Q: What does r²SCAN on r²SCAN+rVV10 geometries give for a C atom (in C6H18N3Si; bonded to 3 H and N; one of 6 alike) of reacted SiH(NMe2)3 (split into C6H18N3Si (on O) and H (on Ga)) on amorphous InGaZnO4 with 6.9 OH per nm² (coverage 0.86 per nm²) (remark: one small patch, and a learned potential made the glass; the surface is metastable, as it has a lower form; other products may be lower)?
A: The Bader charge of C (ground state) is 0.41 e, the Bader charge of C (with the core hole, counting its charge) is -0.76 e, the adsorbate's gain of Bader electrons with the core hole (which overstates the charge transfer) is 0.10 and the range of the initial-state C 1s shifts over the like atoms (highest less lowest) is 0.40 eV.

Q: What does r²SCAN + T-matrix give for substitutional yttrium (Y_{Si}) in c-silicon (q = +1, Y displaced from the lattice site after relaxation) (remark: not checked against measurements; rough, as its electronic state depends on the k-points; sensitive to a small gap between the defect's levels)?
A: The resonant phonon-scattering frequency is 1.7 THz.

Q: What does rev-vdW-DF2 give for the reaction acac* + NH3* → Hacac* + NH2* on Cu(111) (Hacac: acetylacetone (enol), acac: acetylacetonate) (remark: not checked against measurements)?
A: The reaction energy (each species adsorbed separately) is 0.45 eV.

Q: What does HSE06 ΔSCF on r²SCAN+rVV10 geometries give for a surface F atom (bonded to Al; accepting an H bond from Br; 0.4 Å above the adsorbate-free surface's top heavy atom) beside intact adsorbed HBr on amorphous Al₂O₃ surface with F at an areal density of 7.2 atoms/nm² (θ = 0.90 nm⁻²) (remark: its lab check passed, but had no case like this; one small patch, and a learned potential made the glass; the surface is metastable, as it has a lower form; a bond of the surface opens)?
A: The core-level F 1s binding energy (from the vacuum level of the adsorbate-free surface, calibrated to one measured line) is 691.76 eV.

Q: What does RPBE//r²SCAN+rVV10 give for the etch step *RuO2 + *O → RuO3(g) (the Ru is an adatom, and takes O from the terrace) on Ru(0001) with 1.0 O/nm² on the terrace (1.01 nm² supercell) (remark: not checked against measurements; a higher saddle may lie on the way; its electronic state is in doubt)?
A: The activation barrier is 1.07 eV, the reverse barrier (from the adsorbed products) is 0.03 eV and the overall barrier (largest rise from any state to a later one, desorption included) is 3.76 eV.

Task: estimate the rev-vdW-DF2 result for an ordered monolayer of the phosphonic acid C4H11O3P (R-PO(OH)2 → RPO3H* + ½ H2, R = butyl) on bare (0001)-oriented cobalt surface (coverage 3.81 molecules nm⁻², 1 per surface cell) (remark: not checked against measurements).
Answer: reaction energy per molecule (from the uncoated surface and the gas, negative if favourable) -1.90 eV, reaction energy per area (from the uncoated surface and the gas, negative if favourable) -7.2 eV/nm² and work function of the uncoated surface 5.22 eV

Q: What does DFT-r2SCAN give for a Ga atom (neighbours O at 1.84, 1.86 and 1.86 Å; nearest metal Ga at 2.90 Å; 1.81 Å from the defect) with the most spin in its sphere at an O vacancy (charge +1; the missing O was bonded to 1 In and 2 Ga; nearest metals Ga at 1.5 Å, Ga at 1.8 Å, In at 2.2 Å, Ga at 3.4 Å and In at 3.4 Å) in amorphous InGaZnO_x (In/Ga/Zn molar ratio 1/4/1) (remark: a learned potential made the glass; this form is never the stable one in HSE06)?
A: The net s spin on the atom (in its PAW sphere) is 0.049 electrons, the net p spin on the atom (in its PAW sphere) is 0.080 electrons and the net d spin on the atom (in its PAW sphere) is 0.017 electrons.

Task: estimate the DFT-r2SCAN result for nitrogen replacing selenium next to phosphorus replacing selenium (N_{Se}–P_{Se}) in 2H-tungsten diselenide (2H structure, lattice parameters fixed at measured values, net charge 0) (remark: such values missed their lab check, which had only other elements).
Answer: initial-state Se 3d binding-energy shift from the perfect crystal (one atom 4.4 Å from the defect's centre, the higher in value of 2 sorts there) -0.02 eV, initial-state Se 3d binding-energy shift from the perfect crystal (one atom 4.9 Å from the defect's centre) -0.05 eV and initial-state Se 3d binding-energy shift from the perfect crystal (one atom 5.2 Å from the defect's centre) -0.12 eV